Calculated properties

| Compound | Symmetry | Theory | Remark | Result |
|---|---|---|---|---|
| MoIrO₅ | Pmma | HSE06 hybrid DFT | - | computed energy gap 0.00 eV |
| Al₂MnTa | P4/mmm | RPA@PBEsol | doubtful: it includes the strain energy of another functional's geometry | ΔHf -0.23 eV/atom |
| AuLi₅Y₄La₂ | I4/mmm | r2SCAN meta-GGA | - | near-Fermi-level density of states (DOS, window half-width ≈ 0.4 eV) 0.962 states/eV per atom |
| Al₃W₄ | I4/mmm | TM | - | near-Fermi-level density of states (DOS, window half-width ≈ 0.2 eV) 0.476 states/eV per atom |